Simulation summary

With HSE06-D3(BJ) on r2SCAN+rVV10 geometries, we obtain for one Se atom on free-standing graphene with a trivacancy (permeation TS) (remark: bonds of the sheet break open) a net spin moment of 2 μB.
Calculations on a Sc–N defect pair (Sc<sub>Mg</sub>–N<sub>O</sub>) in magnesia (charge 0, C4v symmetry, local vibrational mode: the only one, mainly a stretch of Sc-N) with HSE06 at r2SCAN's lattice (remark: its lab check passed, but had no case like this) yield a harmonic wavenumber of 754 cm-1.
Calculations on Re solute in titanium disilicide in Cmcm, #63 (chemical-potential range limited by precipitation of the pure elements or by vacancies forming spontaneously, without other compounds as competing phases) with optB86b-vdW on r2SCAN geometries (remark: the same calculation in r2SCAN missed its lab check; this route is in doubt) yield an equilibrium activation energy of diffusion by Ti vacancies, from its most stable site (Ti-rich) of 9.01 eV and an equilibrium activation energy of diffusion by Ti vacancies, from its most stable site (Si-rich) of 5.43 eV.
With G0W0@ωB97X-D3(BJ)//ωB97X-D3(BJ), we obtain for gaseous Hf(SH)2 (name: bis(sulfanyl)hafnium) (remark: not checked against measurements) a binding energy of occupied level 1 (counted from the highest, with levels of like energy grouped) of 7.4 eV, a binding energy of occupied level 2 (counted from the highest, with levels of like energy grouped) of 10.1 eV, a binding energy of occupied level 3 (counted from the highest, with levels of like energy grouped) of 10.5 eV, a binding energy of occupied level 4 (counted from the highest, with levels of like energy grouped) of 10.5 eV, a binding energy of occupied level 5 (counted from the highest, with levels of like energy grouped) of 11.9 eV and a binding energy of occupied level 6 (counted from the highest, with levels of like energy grouped) of 14.2 eV.
Calculations on adsorbed I* on the (111) facet of copper in Fm-3m, #225 (I adsorbed in a threefold fcc hollow at the close-packed B step (triangular microfacet), coordinated to 2 edge and 1 terrace Cu, one adsorbate every 7.6 Å along the step, unreconstructed stepped (332) with 11.7 Å wide terraces) with DFT (PBEsol) yield a height above the unrelaxed step edge of 2.08 Å, an offset from the unrelaxed step edge towards the lower terrace of -0.49 Å and a shortest I-Cu distance of 2.57 Å.
Calculations on a surface Zr atom (bonded to 6 O, and to Cl of the adsorbate; 1.1 Å below the adsorbate-free surface's top heavy atom) beside reacted SiMe3Cl (split into C3H9Si (on O) and Cl (on Zr)) on bare (001) surface of monoclinic ZrO<sub>2</sub> (adsorbed at a surface density of 0.93 × 10¹⁴ per cm²) with r2SCAN ΔSCF on r2SCAN+rVV10 geometries (remark: its lab check passed, but had no case like this; the surface is metastable, as it has a lower form; its calibration, in a metal, may not carry over; other products may be lower; less sure for a transition metal in a compound) yield a core-level Zr 3d5/2 binding energy (from the vacuum level of the adsorbate-free surface, calibrated to one measured line) of 187.11 eV.
With PBE0-D3(BJ)//ωB97X-D3(BJ), we obtain for the gas-phase dissociation As(NH2)(OtBu)2 → As(OtBu)2 + NH2 (remark: not checked against measurements) a bond dissociation energy at 0 K of 2.99 eV.
With DFT (r2SCAN), we obtain for ZrAl3 in I4/mmm (D023 structure, in tension along [001], other stresses relaxed) a transverse strain (perpendicular to the load and to [100], at 1% tensile strain) of -0.2 %, a transverse strain (perpendicular to the load and to [100], at 2.5% tensile strain) of -0.4 %, a transverse strain (perpendicular to the load and to [100], at 5% tensile strain) of -0.7 %, a transverse strain (perpendicular to the load and to [100], at 7.5% tensile strain) of -0.9 %, a transverse strain (perpendicular to the load and to [100], at 10% tensile strain) of -1.1 % and a transverse strain (perpendicular to the load and to [100], at 12.5% tensile strain) of -1.3 %.
Calculations on a single Co adatom on θ-TaN(0001) where NH fills every position of the next N with transition-state theory on r2SCAN+rVV10 with rev-vdW-DF2's prefactor (remark: this method missed its lab check on barriers; the search for paths was incomplete; the program warned about an electronic state; the slab's magnetism may be an artefact; an idealized termination) yield a rate per path of hopping in the easiest direction (25 °C) of 1.3e-05 s⁻¹, a rate per path of hopping in the easiest direction (100 °C) of 0.049 s⁻¹, a rate per path of hopping in the easiest direction (250 °C) of 620 s⁻¹ and a rate per path of hopping in the easiest direction (400 °C) of 120000 s⁻¹.
Calculations on the gas-phase abstraction TaH3Cp2 + NH2 → TaH2Cp2 + NH3 with ωB97X-D3(BJ) yield an activation entropy at 298 K and 1 bar (from separated reactants, doublet path) of -125.8 J/(mol K) and a zero-point contribution to the activation enthalpy (from separated reactants, doublet path) of 6.2 kJ/mol.
With PBE0-D3(BJ)//ωB97X-D3(BJ), we obtain for the gas-phase protolysis In(CH3)3 + CH3CH(CH3)OH → In(CH3CH(CH3)O)(CH3)2 + CH4 a reaction enthalpy at 298 K of -68.3 kJ/mol.
Calculations on the recoil ejection of SiCl2 from the surface of initially bare Si(100), with buckled dimers (p(2×2)), then modified (added Cl: 8.5 per nm²) (kick along the outward normal to the group SiCl2 as a whole, which has 2 Si-Si bonds to the surface and whose Si lies 3.57 Å below the highest atom, 1.18 nm² cell at 0 K) with HSE06 on r2SCAN geometries (remark: the same calculation in r2SCAN missed its lab check on differences between elements' cohesive energies) yield a frozen-atom removal energy (to take neutral SiCl2 far away with every atom frozen) of 3.56 eV.
With r2SCAN on HSE06 geometries, we obtain for a H–Hf defect pair (H<sub>i</sub>–Hf<sub>La</sub>) in hexagonal lanthana (q = -1, S = 1/2, approximate Cs symmetry) (remark: a lower, rearranged state exists; the cell is far too small for this state) a net spin on all the H atoms of 0.00 electrons, a net spin on all the Hf atoms of 0.00 electrons, a net spin on all the La atoms of 0.56 electrons and a net spin on all the O atoms of 0.44 electrons.
Calculations on a free-standing 0.5 nm thick (100) film of AuAl2 in Fm-3m (3 atomic layers, both faces Al-terminated, 300 K, current along [011]) with DFT (r2SCAN) (remark: not checked against measurements) yield a ballistic conductance per width of 7.32 G₀/nm, a ballistic conductance per cross-sectional area of 1.13 ×10¹⁵ S/m², a ratio to the bulk's ballistic conductance per area of 1.59 and a ratio to the bulk's conductivity (at the same constant relaxation time) of 1.31.
With r2SCAN with half a core hole, we obtain for a hydroxyl's O at interstitial H (charge +1) in amorphous In-Zn oxide (In:Zn = 1:3) (remark: such values missed their lab check; a learned potential made the glass; some sites include a lasting rearrangement of the glass) a shift of the onset of the O K-edge absorption (relative to the same atom without the defect, highest of 31 sites) of 2.54 eV, a scatter (1σ) of the shift of the onset of the O K-edge absorption (over 31 sites) of 0.35 eV, a shift of the onset of the O K-edge absorption (relative to the same atom without the defect, mean over the 6 sites where it's bonded to 2 In and 1 Zn) of 1.72 eV, a shift of the onset of the O K-edge absorption (relative to the same atom without the defect, mean over the 4 sites where it's bonded to 1 In and 1 Zn) of 1.79 eV, a shift of the onset of the O K-edge absorption (relative to the same atom without the defect, mean over the 8 sites where it's bonded to 1 In and 2 Zn) of 2.04 eV and a shift of the onset of the O K-edge absorption (relative to the same atom without the defect, mean over the 12 sites where it's bonded to 3 Zn) of 2.02 eV.
Calculations on the band of the bend of OH bonded to two Hf (the lower in wavenumber of 2 such; 2 modes per cell) at the reacting site after the step O-H* + MoOCl4 → O-MoOCl3* + HCl on hydroxylated monoclinic HfO2(-111), with 2.3 terminal OH and 2.3 bridging OH per nm² (1.3 nm² cell) with DFT (PBEsol) (remark: not checked against measurements; other bonds also changed, which the equation doesn't show; the product may have lower forms; less sure, as it couples to atoms that were held; rough, from few k-points) yield an infrared intensity (per cell, summed over both in-plane directions) of 580 km/mol.
With DD-PBE0 on HSE06 geometries, we obtain for a Ge–B defect pair (Ge<sub>Si</sub>–B<sub>Si</sub>) in beta-silicon nitride in P6<sub>3</sub>/m, #176 (charge 0, spin 1/2, about Cs symmetry, nucleus: Ge with 4 N at 1.81 to 1.89 Å, part of the defect, 1.89 Å from the atom with the most spin) a quadrupole coupling eQVzz/h of ⁷³Ge of 17.1 MHz and a net spin on the atom (in its Voronoi cell) of -0.005 electrons.
With RPBE on rescaled rev-vdW-DF2 geometries, we obtain for B occupying an interstitial site under the Si-terminated (10-11) surface of hex-MoSi<sub>2</sub> (B areal density 1.4 nm⁻², energetically preferred site in the top 2.15 Å of the solid) (remark: the same calculation in rev-vdW-DF2 missed its lab check on pure metals) an absorption energy (B taken from gaseous BH3 minus 3/2 H2, negative if exothermic) of -0.19 eV and an energy relative to B on the surface of 0.47 eV.
Calculations on V_O near the a-La<sub>2</sub>O<sub>3</sub>/a-SiO<sub>2</sub> interface (z = 3.3 Å into a-SiO<sub>2</sub> (z = 0 at interface 1), bonding neighbors: 2 Si) with TASK (remark: one site in one model; one charge is only metastable; the same calculation in HSE06 missed its lab check) yield a transition level above valence band of amorphous La2O3 (+1/0) of -0.26 eV.
With RPBE//r2SCAN+rVV10, we obtain for the etch step (*O)2SiF2 + HF(g) + NH3(g) → (*O)SiF3 + *OH + NH3(g) (HF breaking the Si-O back bond, with NH3 as the proton's relay) on α-quartz SiO<sub>2</sub>(0001) at a coverage of 9.7 F nm⁻² (1.44 nm² surface cell) (remark: r2SCAN+rVV10 missed its lab check on barriers; a barrierless path may exist; a higher saddle may lie on the way; the saddle covers only a later part of the step; the saddle covers only part of the step) a reverse barrier (from the adsorbed products) of 0.23 eV.
Calculations on an O atom (bonded to 3 Al at 1.73 to 1.90 Å; bonded to the added Al; 2.8 Å into the amorphous Al2O3 from the electrode's outer plane) at Al on Mo's site (1.0 Å outside the electrode's outer plane) in a stack of Mo(110)/a-Al<sub>2</sub>O<sub>3</sub>/Mo(110) (+6.2 O/nm²) with DFT (r2SCAN) (remark: one small model of the interface; the stack has a lower, rebuilt form) yield a Bader charge of O (ground state) of -1.73 e and a gain of electrons on the atom with a core hole (in the bands within about 1 eV of the Fermi level) of -0.01.
With r2SCAN molecular dynamics, we obtain for the recoil ejection of W from the surface of initially bare W(110), then modified (added F: 4.7 per nm²) (kick along the outward normal to the W atom, which has 10 W-W and 1 W-F bonds to the surface and lies 1.59 Å below the highest atom, 0.85 nm² cell at 0 K, one trajectory after a recoil of 11.67 eV) a magnetic moment within the W's atomic spheres (at 157.01 fs) of 4.33 μB, a magnetic moment within the W's atomic spheres (at 199.51 fs) of 4.39 μB and a magnetic moment within the W's atomic spheres (at 245.27 fs) of 4.50 μB.
Calculations on the aqueous cleavage of the Si-C bond of Si(OH)-CH2 at a corner of the cage Si4(CH2)6, whose other corners bear H (a cluster model of SiC) by OH⁻ (3 further explicit waters, etchant at 1 mol/L, associative path) with LC-ωPBE-D3(BJ)/SMD//B3LYP-D4 (remark: this method missed its lab check) yield a Gibbs energy barrier at 25 °C (largest rise from the reactants or any minimum reached first) of 144.1 kJ/mol and a log10 of the Eyring rate per bond in s⁻¹ (25 °C, 1 mol/L of etchant) of -12.4.
Calculations on interstitial F in rhombohedral LaAlO3 in R-3c (with the pure elements as reservoirs) with hybrid DFT (HSE06) (remark: a lower state may be missing; not checked against measurements) yield a formation energy with Fermi level in mid gap of 0.85 eV, a most stable charge with Fermi level in mid gap of -1 e, a formation energy with Fermi level at valence band top (charge +1) of -1.50 eV and a formation energy with Fermi level at valence band top (charge -1) of 3.59 eV.
Calculations on Ag on C's site in C in Fd-3m (net spin 1 μB at charge +2 and 2 μB at charge +1) with DD-r2SCAN (remark: the spin is unsure) yield a transition level above valence band (+2/+1) of 0.47 eV and a transition level below conduction band (+2/+1) of 5.12 eV.
Calculations on intact adsorbed SiH2Cl2 on clean anatase TiO<sub>2</sub>(101) (adsorbed at a surface density of 0.86 × 10¹⁴ per cm²) with r2SCAN on r2SCAN+rVV10 geometries (remark: at best metastable, as a reacted form is lower) yield a shift of the vacuum level by the adsorbate (relative to the adsorbate-free surface) of -0.58 eV.
With hybrid DFT (HSE06), we obtain for migration of the Br interstitial in rutile stannic oxide (path: the lowest for long-range travel along one line, charge +1) (remark: a rival form or path lies close; not checked against measurements) a lowest principal value of the saddle's elastic dipole less the ground state's orientation average (positive if it expands the crystal) of -16.8 eV, a middle principal value of the saddle's elastic dipole less the ground state's orientation average (positive if it expands the crystal) of -9.7 eV and a highest principal value of the saddle's elastic dipole less the ground state's orientation average (positive if it expands the crystal) of 17.6 eV.
With rev-vdW-DF2 on r2SCAN+rVV10 geometries, we obtain for one N2 molecule in amorphous MgSiO3 (at one cell's bottleneck, in a ring of 2 Mg, 4 Si and 6 O atoms, centred 1.88 Å from the nearest atom of the undisturbed glass, closest contact N to O 2.25 Å) (remark: not checked against measurements; a learned potential made the glass; a lower path may be missing) a barrier to permeation (highest point of the easiest path through the glass, relative to the free gas) of 3.13 eV and a barrier to diffusion (highest point of the easiest path through the glass, relative to the lowest site) of 2.54 eV.
With PBEsol on r2SCAN geometries, we obtain for vacancy-mediated Sn diffusion in hafnium mononitride in Fm-3m, #225 (substitutional on the N site, paired with V_N) (remark: not checked against measurements; activation energies built on it missed their lab check) a migration barrier (in all three dimensions) of 3.23 eV and a top of the highest hop in which the guest moves (above the lowest guest-vacancy pair) of 2.79 eV.
With ωB97X-V, we obtain for the product complex for the gas-phase ligand-exchange reaction WOF<sub>4</sub> + Al(CH<sub>3</sub>)<sub>2</sub>Cl → WOClF<sub>3</sub> + Al(CH<sub>3</sub>)<sub>2</sub>F (in the singlet electronic state) a F-Al distance (additional bond between the two reactants) of 1.90 Å, a F-Al Mayer bond order (additional bond between the two reactants) of 0.46 and a total Hirshfeld charge on the first reactant's atoms of -0.09 e.
With hybrid DFT (HSE06), we obtain for a vacant Ga site with added H near the interface between amorphous HfO<sub>2</sub> and the amorphous InGaZnO<sub>4</sub> beneath it (at a depth of 1.0 Å in amorphous InGaZnO<sub>4</sub> from interface 1) (remark: one site in one model; the glass itself may hold the carrier; the defect moves or rebonds away from this site; includes a wider rearrangement of the stack; this method missed its lab check) a transition level above valence band of amorphous InGaZnO4 (0/-2) of 2.36 eV.
With DFT (PBEsol), we obtain for Zr at the Mo/β-Si<sub>3</sub>N<sub>4</sub> coincidence phase boundary, (110) plane of Mo against (0001) plane of β-Si<sub>3</sub>N<sub>4</sub> (solute coverage 1 atom per 1.05 nm², 15:2 coincidence cell, 19.5° rotation, Si<sub>3</sub>N<sub>4</sub> strained 3.6% and 1.5%) (remark: the same calculation in r2SCAN missed its lab check; an idealized interface, with no sites tried inside the Si3N4; the fracture surfaces are metastable; the parted face has a broken bond, near which the guest sits; includes a transfer of charge that parted faces wouldn't have) a Rice-Wang change in the work of separation per solute atom (negative if embrittling) (solute on the Si3N4 fracture surface) of -1.72 eV.